First-principles data

Compound; Space group; Theory; Volume [Å^3/atom]
In6GaBi2; C2/m; PBEsol; 26
Sr2CaPdAl3Ge2; Amm2, No. 38; HSE06; 22
Ca4AuSnN2; Amm2, No. 38; r2SCAN; 21
Sc4N2O3; C2/m; r2SCAN; 12